DFT results

Task: estimate the DFT-PBE result for the (0001) C40 VSi2 surface (10.6 Å thick film).
Answer: net moment 0.2 μB/atom

Q: What does DFT-PBEsol give for gallium replacing silicon in Mg2SiO4 in I41/amd, #141 (site fraction 1/4)?
A: The calculated widest gap near the Fermi level is 4.378 eV and the calculated gap between filled and empty levels is 0.000 eV.
When undoped Mg2SiO4 (forsterite, Pnma) is measured, the band gap is 8.4 eV (single crystal).

Task: estimate the DFT-PBEsol result for InGa2Al3P2N4 in Cm, #8.
Answer: calculated band gap 0.0 eV

Q: What does DFT (LDA) give for the (11-20) In2Ga2AlAs5 surface in R3m, #160 (8.4 Å thick film)?
A: The ionization energy is 5.2 eV.

Task: estimate the rev-vdW-DF2 result for a sheet of β-H2CdO2 (layer number N = 1).
Answer: cleavage energy 0.5 J/m2

Task: estimate the DFT-PBE result for germanium replacing aluminum in wurtzite AlAs (x_Ge = 5.56%) (remark: doubtful).
Answer: net spin moment of the cell 0.001 μB and largest spin moment on one atom 0.000 μB

Q: What does PBE+D3 give for a sheet of InTe in R3m, #160 (3-layer slab) (remark: doubtful)?
A: The mean electron mass is 0.12 m_e.

Q: What does DFT-r2SCAN give for Pb4SnS5 in I4/mmm, #139?
A: The calculated smallest direct gap is 0.341 eV.

Task: estimate the DFT-PBEsol result for the (110) WGeSi surface in I4mm, #107 (9.2 Å thick film).
Answer: density of states within about 0.2 eV of the Fermi level 0.587 states/eV per atom

Q: What does PBE+D3(BJ) give for a sheet of ordered Cd0.5Zn0.5Cl2 in C2/m, #12 (2-layer slab)?
A: The cleavage energy is 0.2 J/m2.

Task: estimate the DFT-r2SCAN result for a neutral vacancy on the sulfur sublattice (3-fold site) in a sheet of TiS3 (32 atoms/cell).
Answer: calculated widest gap near the Fermi level 0.655 eV and calculated gap between filled and empty levels 0.655 eV

Q: What does DFT-r2SCAN give for Ba3Pb7Ge2 in C2/m?
A: The volume is 33 Å³/atom.

Task: estimate the DFT-PBEsol result for the (110) cubic GaN surface (9.5 Å thick film).
Answer: ionization energy 5.8 eV
When GaN (P63mc) is measured, the ionisation energy is 7.5 eV (p-type; sum of electron affinity and band gap).

Task: estimate the DFT-PBE result for δ-TiH2 in Fm-3m, #225.
Answer: energy of formation -0.5 eV/atom
As measured, TiH2 (Fm-3m) has a formation enthalpy of -144 kJ/mol (cubic, 298 K).

Q: What does vdW-DF-cx give for tetragonal BaFe2As2 in I4/mmm, #139?
A: The density of states within about 0.4 eV of the Fermi level is 0.806 states/eV per atom.

Task: estimate the DFT-PBEsol result for paraelectric LiTaO3.
Answer: density 7.367 g/cm³, mean distance to the nearest neighbour 1.973 Å, lattice constant a 5.190 Å, lattice constant c 13.68 Å and mean distance from Li to its 3 nearest neighbours 1.971 Å
In the lab, it shows a = 5.22, c = 13.763 Å (trigonal). In the lab, LiTaO3 (R3c) shows a density of 7450 kg/m³, or 7.45 g/cm³ (single crystal, trigonal 3m).

Task: estimate the DFT-PBEsol result for a neutral vacancy on the silicon sublattice in GeSi2C2Sn in I-4m2, #119 (pure-element reservoirs, 30-atom supercell).
Answer: defect formation energy 0.4 eV

Task: estimate the B3LYP result for BaSrHfTiO6 in Pmmm, #47.
Answer: calculated band gap 4.1 eV

Q: What does DFT-r2SCAN give for the (11-20) ordered PbS0.5Te0.5 surface in R-3m, #166 (8.7 Å thick film)?
A: The ionization energy is 4.8 eV.

Q: What does HSE06@PBE give for ordered InSe0.5S0.5 in P-3m1, #164?
A: The calculated smallest direct gap is 1.190 eV.

Task: estimate the DFT-PBEsol result for the (11-20) ordered Sn0.5Ge0.25Si0.25 surface in P3m1, #156 (hydrogen-terminated film, 8.6 Å thick) (remark: doubtful: it includes the strain energy of another functional's geometry).
Answer: surface energy relative to the bulk and H2 molecules 0.163 J/m²

Q: What does DFT-PBE give for aluminum replacing cadmium (next to 4 S) in ordered CdS0.75Se0.25 in Pmm2, #25 (site fraction 1/16) (remark: doubtful)?
A: The substitution energy is -0.2 eV.

Q: What does PBE+D3(BJ) give for nitrogen replacing selenium in HfSe2 in P-3m1, #164 (-0.5% equibiaxial strain parallel to (0001), N doping level 25%)?
A: The lattice constant a is 3.697 Å, the lattice constant c is 5.474 Å, the mean distance from the doped site to its 3 nearest neighbours is 2.187 Å and the change in volume per atom is -10.16 %.

Q: What does optB88-vdW give for the (11-20) Si2CGe surface in P3m1, #156 (6.9 Å thick film) (remark: doubtful: it includes the strain energy of another functional's geometry)?
A: The surface energy is 0.5 J/m2.

Task: estimate the DFT-PBEsol result for the (100) Ca3Au surface in Pnma, #62 (11.7 Å thick film).
Answer: surface energy 0.7 J/m2

Task: estimate the DFT-PBEsol result for the (010) Pt5NiSi3 surface in Amm2, #38 (5.6 Å thick film).
Answer: surface energy 1.9 J/m2

Q: What does PW91 give for a (0001) film of Ba3GaN3 (with a thickness of about 8 Å, orientation given in the ordered crystal's own axes)?
A: The ionization energy is 2.9 eV.

Q: What does DFT-PBEsol give for the (110) zincblende AlN surface (20.1 Å thick film)?
A: The ionization energy is 5.7 eV.
When AlN (P63mc) is measured, the ionisation energy is 9.5 eV (air-exposed epitaxial film, unchanged after sputter and anneal, synchrotron ARUPS).

Q: What does DFT-r2SCAN give for a neutral As-on-In antisite (next to 2 As and 2 Sb) in In2AlGaAs3Sb in Pm (32-atom cell, from the pure elements) (remark: doubtful: it includes the strain energy of another functional's geometry)?
A: The defect formation energy is 1.5 eV.

Q: What does r²SCAN+D3(BJ) give for the (010) α-Ga surface (15.3 Å thick film) (remark: doubtful)?
A: The density of states within about 0.2 eV of the Fermi level is 0.465 states/eV per atom.

Task: estimate the DFT-r2SCAN result for the (100) ordered AlAs0.8Sb0.2 surface in I-4m2, #119 (8.2 Å thick film) (remark: doubtful: it includes the strain energy of another functional's geometry).
Answer: surface energy 0.8 J/m2

Q: What does DFT-PBEsol give for Pd2HgTe3 in P-3m1, #164?
A: The density of states within about 0.4 eV of the Fermi level is 0.321 states/eV per atom.